Within PET-OMat-S (machine-learned potential), CuIrPt2Ni4Al8 (C2/m) is found to have a transverse speed of sound in a polycrystal of 2.181 km/s and an elastic Debye temperature of 310.6 K. monoclinic GaO5SrTa (C2/c) was studied in DFT-PBEsol, where its transverse speed of sound in a polycrystal equals 2.786 km/s and its elastic Debye temperature equals 388.7 K. orthorhombic Al2O6ScY (Pmn21) was studied in DFT-r2SCAN, where its transverse speed of sound in a polycrystal equals 5.112 km/s and its elastic Debye temperature equals 791.3 K. Within SevenNet-0 (machine-learned potential), orthorhombic Al3Ge2Mn3Si (Fmm2) is found to have a transverse speed of sound in a polycrystal of 2.803 km/s and an elastic Debye temperature of 398.8 K. Within MACE-MPA-0 (machine-learned potential), Ca6Cu2N4SO (I4/mmm) is found to have a transverse speed of sound in a polycrystal of 3.329 km/s and an elastic Debye temperature of 434.6 K. monoclinic Hg3Pb3S4SeTe (Cm) was studied in PET-OMAD-S (machine-learned potential), where its transverse speed of sound in a polycrystal equals 1.004 km/s and its elastic Debye temperature equals 110.8 K. Within DFT-PBEsol, MgPtZn (F-43m) (remark: doubtful) is found to have a transverse speed of sound in a polycrystal of 1.550 km/s and an elastic Debye temperature of 198.3 K. Within MACE-MPA-0 (machine-learned potential), triclinic Ba4S7SeSi2 (P1) is found to have a transverse speed of sound in a polycrystal of 1.929 km/s and an elastic Debye temperature of 209.8 K. Within DFT-PBEsol, tetragonal AuCo8 (I4/mmm) is found to have a transverse speed of sound in a polycrystal of 3.108 km/s and an elastic Debye temperature of 462.1 K. Within DFT-PBEsol, orthorhombic Ge2HfO8Si (Immm) is found to have a transverse speed of sound in a polycrystal of 4.198 km/s and an elastic Debye temperature of 649.8 K. Ca4Ir2Rh2AlGa (C2) was studied in DFT-r2SCAN, where its transverse speed of sound in a polycrystal equals 2.394 km/s and its elastic Debye temperature equals 292.0 K. Within MACE-MPA-0 (machine-learned potential), orthorhombic Co12NbTaW2 (Fmm2) is found to have a transverse speed of sound in a polycrystal of 2.891 km/s and an elastic Debye temperature of 421.2 K. Sr4Cu3AgZn2 (Cm) was studied in MACE-MPA-0 (machine-learned potential), where its transverse speed of sound in a polycrystal equals 1.796 km/s and its elastic Debye temperature equals 201.3 K. orthorhombic AsLa2N2Ni4P (Amm2) was studied in MACE-MPA-0 (machine-learned potential), where its transverse speed of sound in a polycrystal equals 2.678 km/s and its elastic Debye temperature equals 368.6 K. orthorhombic Pd2Pt6Rh (Immm) was studied in PET-OMat-S (machine-learned potential), where its transverse speed of sound in a polycrystal equals 1.676 km/s and its elastic Debye temperature equals 227.1 K. Within DFT-PBEsol, monoclinic CdHgSe2Te2Zn2 (Pm) is found to have a transverse speed of sound in a polycrystal of 1.671 km/s and an elastic Debye temperature of 183.7 K. Within PET-MAD-S 1.6 (machine-learned potential), monoclinic C6HfY4Zr (C2/m) is found to have a transverse speed of sound in a polycrystal of 3.582 km/s and an elastic Debye temperature of 477.5 K. orthorhombic In2N3Sc (Immm) was studied in DFT-PBEsol, where its transverse speed of sound in a polycrystal equals 3.815 km/s and its elastic Debye temperature equals 549.9 K. FePt4Ni4 (I4/mmm) was studied in DFT-PBEsol, where its transverse speed of sound in a polycrystal equals 2.591 km/s and its elastic Debye temperature equals 370.1 K. orthorhombic Ge4HfTi4Zr3 (Amm2) was studied in PET-OMat-S (machine-learned potential), where its transverse speed of sound in a polycrystal equals 2.902 km/s and its elastic Debye temperature equals 367.5 K. Within DFT-r2SCAN, monoclinic ordered In3Se1.5S2.5 (Cm) is found to have a transverse speed of sound in a polycrystal of 1.353 km/s and an elastic Debye temperature of 155.6 K. orthorhombic AsPScTi3 (Amm2) was studied in PET-OMAD-S (machine-learned potential), where its transverse speed of sound in a polycrystal equals 3.546 km/s and its elastic Debye temperature equals 468.9 K. cubic Ag12GaPt3 (Im-3m) was studied in PET-MAD-S 1.6 (machine-learned potential), where its transverse speed of sound in a polycrystal equals 1.625 km/s and its elastic Debye temperature equals 212.7 K. Within SevenNet-0 (machine-learned potential), Zn2ZrTiSn2O10 (Cm) is found to have a transverse speed of sound in a polycrystal of 2.963 km/s and an elastic Debye temperature of 418.4 K. Within PET-OMat-S (machine-learned potential), monoclinic GeSc7SnTe2 (Cm) is found to have a transverse speed of sound in a polycrystal of 2.600 km/s and an elastic Debye temperature of 301.7 K. Ba4Na4SeS3F4 (I4mm) was studied in PET-MAD-S 1.6 (machine-learned potential), where its transverse speed of sound in a polycrystal equals 2.374 km/s and its elastic Debye temperature equals 276.3 K. Within Stillinger-Weber (force field), triclinic Cd6HgS6Te2Zn (P1) is found to have a transverse speed of sound in a polycrystal of 2.416 km/s and an elastic Debye temperature of 269.4 K. orthorhombic Ag4CaPd4Sr3 (Pmm2) was studied in PET-OMat-S (machine-learned potential), where its transverse speed of sound in a polycrystal equals 1.887 km/s and its elastic Debye temperature equals 224.4 K. monoclinic Cd2Mg2Se3Te5Zn4 (Pm) was studied in PET-OMat-S+D3(BJ) (machine-learned potential), where its transverse speed of sound in a polycrystal equals 1.805 km/s and its elastic Debye temperature equals 197.2 K. Within DFT-PBEsol, Na2CdBr3Cl (Amm2) is found to have a transverse speed of sound in a polycrystal of 1.600 km/s and an elastic Debye temperature of 174.2 K. Within PET-OMat-S (machine-learned potential), monoclinic CoFe3Mn4Ni4Pd4 (P2/m) is found to have a transverse speed of sound in a polycrystal of 2.425 km/s and an elastic Debye temperature of 343.9 K. Within SevenNet-0 (machine-learned potential), BaCa3Au2O4Cl2 (Pm) is found to have a transverse speed of sound in a polycrystal of 1.942 km/s and an elastic Debye temperature of 233.9 K.